{"compound": "aluminum (Al)", "space_group": "Fm-3m", "system": "interstitial H paired with Si substituting for Al, separated by 3.29 Å, 3 host atoms adjacent to both, 6 Al around H, 108-site supercell", "method": "PBEsol on rescaled r2SCAN geometries", "remark": "not checked against measurements", "binding energy (positive for attraction) [eV]": -0.064}
{"compound": "Cl/1H-WSe2 (one Cl atom, pristine free-standing monolayer)", "method": "r2SCAN+rVV10", "remark": "barely checked against measurements", "energy required to remove the atom from its most stable site to the free-atom state [eV]": 0.96, "energy relative to ½ Cl2, at its deepest site [eV]": 0.33}
{"compound": "one Cd atom on free-standing monolayer 1H-MoSe2 with a vacancy of one Mo and three of its Se neighbours (cut from the upper face)", "method": "r2SCAN+rVV10", "remark": "this method missed its lab check", "−ΔE_ads at the most stable site, relative to the free atom [eV]": 1.31, "energy at the penetration transition state, referenced to the free atom [eV]": -1.03, "energy change on moving one Cd atom from the bulk to its most stable site [eV]": 0.02, "energy relative to bulk Cd at the transition state for passing through [eV]": 0.30, "relative energy of the deepest site (zero: adatom on pristine sheet) [eV]": -1.06, "energy relative to an adatom on the pristine sheet at the transition state for passing through [eV]": -0.78}
{"compound": "Mo", "space_group": "Im-3m", "system": "O-O pair (interstitial O), 108-site supercell, 3.87 Å apart, sharing 1 host neighbour, one O beside 4 Mo, one O beside 5 Mo", "method": "DFT (r2SCAN)", "remark": "not checked against measurements; the interaction reaches far, so further shells and periodic images may matter", "binding energy (positive for attraction) [eV]": 0.313}
{"compound": "ruthenium (Ru)", "space_group": "P63/mmc", "system": "Al_Ru–Ti_Ru defect pair, 96-site supercell, pair separation 2.79 Å, lattice-site separation 2.71 Å, 4 common host neighbors", "method": "DFT (r2SCAN)", "remark": "this method missed its lab check on indium's pairs in Cu and Ag", "binding energy (positive for attraction) [eV]": -0.136}
{"compound": "tungsten (W)", "space_group": "Im-3m", "system": "interstitial O paired with Al substituting for W, supercell of 108 sites, pair distance 3.64 Å, 1 shared host neighbour, O with 4 neighbouring W", "method": "RPBE on rescaled r2SCAN geometries", "remark": "not checked against measurements; the interaction reaches far, so further shells and periodic images may matter", "binding energy (positive for attraction) [eV]": 0.033}
{"compound": "single Sr atom on Se-deficient freestanding monolayer 1T-PtSe2, one Se atom removed from the top surface", "method": "RPBE on r2SCAN+rVV10 geometries", "remark": "the same calculation in r2SCAN+rVV10 missed its lab check", "−ΔE_ads at the most stable site, relative to the free atom [eV]": 3.18, "energy at the penetration transition state, referenced to the free atom [eV]": -0.92, "relative energy of the deepest site (zero: adatom on pristine sheet) [eV]": -1.47, "energy relative to an adatom on the pristine sheet at the transition state for passing through [eV]": 0.79}
{"compound": "Ir", "space_group": "Fm-3m", "system": "Mn-N pair (Mn on Ir's site and interstitial N), 108-site supercell, 1.80 Å apart, sharing no host neighbours, N beside 3 Ir", "method": "RPBE on rescaled r2SCAN geometries", "remark": "not checked against measurements; the functionals find different magnetic states", "binding energy (positive for attraction) [eV]": 0.609}